Computed values

- (101̄0) face of AlN whose topmost Al atoms each carry one NH₂ and whose topmost N atoms each carry one H, band of the rock of NH2 bonded to Al (the lower in wavenumber of 2 such; 2 modes per cell) at the reacting site after the step N-H* + HfCl4 → N-HfCl3* + HCl, 0.9 nm² cell: r2SCAN+rVV10 (remark: noisy force constants; the product may have lower forms; less sure, as it couples to atoms that were held) mean harmonic wavenumber weighted by IR intensity 682 cm^-1